Computed values

*Ru(CO)$_2$ → *Ru(CO) + *CO on Ru(0001) (CO precoverage 7.9 nm⁻²), supercell area of 1.02 nm²
functional: harmonic transition-state theory on r²SCAN+rVV10//rev-vdW-DF2
remark: the same calculation in rev-vdW-DF2 missed its lab check on clean surfaces' barriers; an adsorbed state may be short-lived; the barrier may be too high, as the path starts above the reactants' lowest state
base-10 logarithm of the forward reaction rate constant in s⁻¹ at 200 °C: 3.1
base-10 logarithm of the forward reaction rate constant in s⁻¹ at 300 °C: 4.8
base-10 logarithm of the forward reaction rate constant in s⁻¹ at 400 °C: 6.0
log10 of the reverse reaction rate per site in s⁻¹ at unit coverages and 300 °C: 6.4